Crystal	Space group	System	experiment	Theory	Result
Li2Ni3NbO8	P63mc	-	-	PBE	a 5.820 Å; c lattice constant 9.552 Å; mass density 4.870 g/cc; mean distance to the closest neighbouring atom 1.900 Å; shortest center-to-vertex distance in the Ni coordination polyhedron 1.888 Å; d_max from Ni to its first coordination shell 2.060 Å
SnSi2O6	C222	-1.5% biaxial strain in the (100) plane	-	PBE	cell volume per atom 16.3 Å³ per atom
Y2AlN3	Immm	-	-	r²SCAN	hole conductivity effective mass (directional harmonic mean) 0.442 m_e; modulus of rigidity (Hill average) 96.76 GPa; isotropic Young's modulus in the Voigt–Reuss–Hill (VRH) scheme 246.2 GPa; polycrystalline Poisson's ratio ν (Hill average) 0.272; longitudinal sound velocity vl (polycrystalline) 7.595 km/s
Zr3GeO8	Pmmm	-	-	LDA	computed minimum vertical band gap 0.958 eV
cubic SrTiO3	-	-	smallest direct gap = 3.75 eV (cubic perovskite, Γ-Γ)	GLLB-SC	computed minimum vertical band gap 4.244 eV
InCu2	P-3m1	-	-	LDA	DOS near EF (about ±0.2 eV) 0.315 states/eV per atom
ordered In0.5Ga0.5Sb	Cm	-	-	AM05	formation enthalpy 0.00 eV atom⁻¹
YGa2	P6/mmm	-	-	PBE	electronic DOS g(EF) 0.413 states/eV per atom; Fermi-surface average of vF 6.379 10⁵ m/s